Calculated properties

At the r²SCAN + spin-orbit coupling level, hole carriers in BiCuSCl2 (space group Cmcm) (remark: The undoped crystal's own electrons and holes change the coefficient by 10 μV/K or more up to 10¹⁹ per cm³ at 600 K and up to 10²⁰ at 900 K, and the second set's often at heavier doping and lower temperature too. Those values, of which some even have their sign reversed, hang on the gap, and on giving electrons and holes the same relaxation time. r2SCAN usually makes a gap too narrow. HSE06 gives these bands a gap of 1.26 eV) shows a thermopower S with 1e+18 carriers/cm³ at 600 K of -135 μV/K, a thermopower S with 1e+19 carriers/cm³ at 600 K of 299 μV/K, a thermopower S with 1e+20 carriers/cm³ at 600 K of 355 μV/K and a thermopower S with 1e+21 carriers/cm³ at 600 K of 167 μV/K.